Calculated properties

According to DFT-HSE06, copper dithiocyanate (Cu(SCN)2) (P-1) has an optical dielectric constant of 4.36, an optical index n of 2.09, a birefringence of 0.894, a normal-incidence reflectance below the band gap of 0.124 and an electronic part of the polarisability (αel) of 14.7 Å³ per formula unit. According to r2SCAN and r2SCAN+rVV10, NaGaTe2 (I4/mcm) has an optical dielectric constant of 8.35, an ε_ion of 7.78, an optical index n of 2.89, a birefringence of 0.478, a normal-incidence reflectance below the band gap of 0.236 and an electronic part of the polarisability (αel) of 19.2 Å³ per formula unit. At the r2SCAN+U and HSE06 level, BiMn2O2(PO4) (Pnma) shows an optical dielectric constant of 3.58, an ε_ion of 12.3, an optical index n of 1.89, a birefringence of 0.118, a normal-incidence reflectance below the band gap of 0.095 and an electronic part of the polarisability (αel) of 14.6 Å³ per formula unit. At the DFT-HSE06 level, InCr(BO3)2 (R-3) shows an optical dielectric constant of 3.66, an optical index n of 1.91, a birefringence of 0.115, a normal-incidence reflectance below the band gap of 0.098 and an electronic part of the polarisability (αel) of 10.7 Å³ per formula unit. According to r2SCAN and r2SCAN+rVV10, CuIn5Te8 (P-42m) has an optical dielectric constant of 10.0, an ε_ion of 3.01, an optical index n of 3.16, a birefringence of 0.049, a normal-incidence reflectance below the band gap of 0.270 and an electronic part of the polarisability (αel) of 85.6 Å³ per formula unit. At the DFT-r2SCAN level, Ga2SbP (I-42d) shows an optical dielectric constant of 12.2, an ε_ion of 1.78, an optical index n of 3.50, a birefringence of 0.005, a normal-incidence reflectance below the band gap of 0.308 and an electronic part of the polarisability (αel) of 18.2 Å³ per formula unit. At the DFT-r2SCAN level, BaSbF7 (P-1) shows an optical dielectric constant of 2.24, an ε_ion of 5.46, an optical index n of 1.50, a birefringence of 0.025, a normal-incidence reflectance below the band gap of 0.040 and an electronic part of the polarisability (αel) of 9.33 Å³ per formula unit. According to r2SCAN and r2SCAN+rVV10, In2ZrF6 (C2/m) (remark: has imaginary modes) has an optical dielectric constant of 3.43, an ε_ion of 19.4, an optical index n of 1.85, a birefringence of 0.280, a normal-incidence reflectance below the band gap of 0.089 and an electronic part of the polarisability (αel) of 17.5 Å³ per formula unit. At the DFT-HSE06 level, K3WO(SH)S3 (Pmn21) shows an optical dielectric constant of 3.30, an optical index n of 1.82, a birefringence of 0.106, a normal-incidence reflectance below the band gap of 0.084 and an electronic part of the polarisability (αel) of 25.1 Å³ per formula unit. At the DFT-HSE06 level, TiW(PO4)3 (R3c) shows an optical dielectric constant of 3.36, an optical index n of 1.83, a birefringence of 0.043, a normal-incidence reflectance below the band gap of 0.086 and an electronic part of the polarisability (αel) of 24.3 Å³ per formula unit. Measurements on ZnP2O6 (amorphous) find a refractive index of 1.526 (at 546.06 nm, melt-quenched glass). At the DFT-HSE06 level, alpha-zinc metaphosphate (C2/c) shows an optical dielectric constant of 2.68, an optical index n of 1.64, a birefringence of 0.017, a normal-incidence reflectance below the band gap of 0.059 and an electronic part of the polarisability (αel) of 8.78 Å³ per formula unit. According to DFT-HSE06, infinite-layer SrCuO2 has an optical dielectric constant of 4.90, an optical index n of 2.21, a birefringence of 0.447, a normal-incidence reflectance below the band gap of 0.143 and an electronic part of the polarisability (αel) of 7.10 Å³ per formula unit. According to DFT-HSE06, Ba2CuF6 (I4/mmm) has an optical dielectric constant of 2.50, an optical index n of 1.58, a birefringence of 0.003, a normal-incidence reflectance below the band gap of 0.051 and an electronic part of the polarisability (αel) of 10.7 Å³ per formula unit. According to DFT-HSE06, C2H14Mn2N2O10P2 (P1) has an optical dielectric constant of 2.59, an optical index n of 1.61, a birefringence of 0.040, a normal-incidence reflectance below the band gap of 0.055 and an electronic part of the polarisability (αel) of 22.4 Å³ per formula unit. According to DFT-HSE06, K2SnCl4·H2O (Pnma) has an optical dielectric constant of 2.84, an optical index n of 1.69, a birefringence of 0.084, a normal-incidence reflectance below the band gap of 0.065 and an electronic part of the polarisability (αel) of 20.7 Å³ per formula unit. At the r2SCAN+U and HSE06 level, CaCrF5 (C2/c) shows an optical dielectric constant of 2.15, an ε_ion of 3.38, an optical index n of 1.47, a birefringence of 0.029, a normal-incidence reflectance below the band gap of 0.036 and an electronic part of the polarisability (αel) of 6.55 Å³ per formula unit.